Calculated properties

r2SCAN+rVV10 gives La8SiSb5 (I-4, No. 82) a density of states at the Fermi energy of 1.08 per eV per atom.

r2SCAN+rVV10 gives Ba2CaAl2As4 (C2/m, No. 12) a bulk modulus B_0 of 48 GPa.

r²SCAN predicts that ZrCrB (P4/nmm, No. 129) has an ε′(633 nm) of -2.9 and an optical dielectric constant (imaginary part, 633 nm) of 30.

r²SCAN predicts that SrNi2Rh (Pmmn, No. 59) has a PDOS(E_F) of strontium 4d orbitals per eV per atom of Sr of 0.16, a PDOS(E_F) of nickel 3d orbitals per eV per atom of Ni of 1.08 and a PDOS(E_F) of rhodium 4d orbitals per eV per atom of Rh of 1.29.

r²SCAN gives Ti3Rh2Si3 (Cmcm) a 3d orbital population per Ti atom (occupied states) of 2.9, a centre of gravity of the occupied Ti 3d states with respect to the Fermi energy of -1.78 eV, a 4d orbital population per Rh atom (occupied states) of 8.4, a centre of gravity of the occupied Rh 4d states with respect to the Fermi energy of -3.49 eV, a 3p orbital population per Si atom (occupied states) of 3.0 and a centre of gravity of the occupied Si 3p states with respect to the Fermi energy of -3.77 eV.

r2SCAN+rVV10 shifted to the HSE06 gap gives RbAuBr2Cl (I4/mmm) a n(E ⊥ c) at 589 nm of 1.01 and a refractive index for 589 nm light polarised parallel to the c-axis of 2.18.

r²SCAN predicts that Y2Pd4AuGe3 (P-4m2, No. 115) has a reflectivity at 450 nm of 44 %, a reflectivity at 550 nm of 46 %, a reflectivity at 633 nm of 55 % and a reflectivity at 650 nm of 59 %.

r²SCAN gives Y2Ir4Ga3Al (P-4m2, No. 115) a reflectivity at 450 nm of 55 %, a reflectivity at 550 nm of 54 %, a reflectivity at 633 nm of 54 % and a reflectivity at 650 nm of 54 %.